Simulation summary

With B3PW91, we obtain for HgB2C8N8 (P-3m1) (under an applied pressure of 0.5 GPa) a calculated direct gap Eg,dir of 6.697 eV.